r²SCAN+U gives Sr$_{3}$CoNbO$_{7}$ (space group P1, no. 1) a conduction-band effective mass of 0.46 m₀.

r2SCAN gives Tl$_{4}$MnPu$_{3}$O$_{12}$ (space group Im$\bar{3}$m, no. 229) a conduction-band effective mass of 3.40 m₀.

r²SCAN+U+rVV10 predicts that TlMgFeCl$_{5}$ (space group C2/c, no. 15) has a conduction-band effective mass of 42.00 m₀.

r²SCAN+rVV10 predicts that ICl$_{2}$ (space group P1, no. 1) has a conduction-band effective mass of 1.10 m₀.